Calculated properties

V2AuGe (P4) | DFT (r2SCAN) (remark: the magnetic order is undecided) | largest atomic moment 2.43 μB | magnetisation 0.07 T | size of the spin polarisation at Fermi level 1 %
Y₂TaS₅ (Pnnm) | r²SCAN+rVV10 | formation energy -1.88 eV per atom
InGeSi (P-3) | DFT (r2SCAN) | formation energy 0.04 eV per atom
yttrium disulfide (P2₁/c) | r²SCAN+rVV10 | density 4.24 g/cm³ | cohesive energy 5.54 eV/atom [measured: YS2 (phase not stated): density 4.25 g/cm³]
Ti₆Mn₆Fe₃Ga₂Si (P3̄m1) | DFT (r2SCAN) | volume 13.9 Å³ per atom
ScIn₃S₆ (P3m1) | r²SCAN+rVV10 | density 4.13 g/cm³ | energy above competing phases 10 meV/atom | cohesive energy 4.18 eV/atom
Fe₆C (P3̄1m) | DFT (r2SCAN) | largest atomic moment 2.55 μB | magnetisation 2.32 T | size of the spin polarisation at Fermi level 53 % | lead of parallel spins over the best other order 50 meV per magnetic atom
NaCdBi (P6₃mc) | r²SCAN+rVV10 | net magnetic moment 0.00 μB per atom
InSbSe₃ (Fdd2) | r²SCAN+rVV10 | calculated band gap 0.59 eV [measured: InSbSe3 (α, orthorhombic): band gap 1.1 eV]
Ti2GeO5 (P21/c) | r²SCAN+U | formation energy -2.80 eV per atom
Ga₃CrTe₆ (P3̄1m) | HSE06+D3 | net magnetic moment 0.00 μB per atom
Mg₂MnAl₂ (I4/mmm) | DFT (r2SCAN) | bulk modulus 64 GPa
Na6NiO4 (Cmc21) | a test of r²SCAN+U's magnetic order (no splitting calculated) (remark: not an altermagnet, but too close in energy to one to be ranked) | mean altermagnetic splitting in HSE06 0.000 eV
KYGe (Pnma) | DFT (r2SCAN) | formation energy -0.48 eV per atom
tetragonal copper ferrite | hybrid DFT (HSE06) | largest atomic moment 4.04 μB | magnetisation 1.42 T [measured: CuFe2O4 (tetragonal spinel, I41/amd): saturation magnetisation 0.17 T (298 K, slow cooled)]
Ta₄MnFe₂Co₃Si₂ (Amm2) | DFT (r2SCAN) | volume 12.9 Å³ per atom
RhNb₂O₇ (P1) | r²SCAN+rVV10 | calculated least direct gap 0.31 eV
Cr4SeS5 (C2) | r²SCAN+rVV10 | density 4.30 g/cm³ | energy above competing phases 85 meV/atom | cohesive energy 4.24 eV/atom
Pa₂CoAl₃ (P6₃/mmc), ISPIN = 1 | DFT (r2SCAN) | volume 18.1 Å³ per atom
Au₅SbS₄ (Cc) | r²SCAN+rVV10 | density 9.04 g/cm³ | energy above competing phases 33 meV/atom | cohesive energy 3.51 eV/atom
Gd₂Mg₂O₅ (P2₁/m) | DFT (r2SCAN) | density 6.30 g/cm³ | energy above competing phases 64 meV/atom | cohesive energy 6.18 eV/atom
TiIn₂Ge (P4/nmm) | DFT (r2SCAN) | calculated band gap 0.00 eV
MnGa2Si3 (C2/m) | DFT (r2SCAN) | volume 17.4 Å³ per atom
(C2H5ON)(As4O6) (P-1), species: CO2, start: crystal | r²SCAN+D3 | mass that it can give off as CO2 19.4 %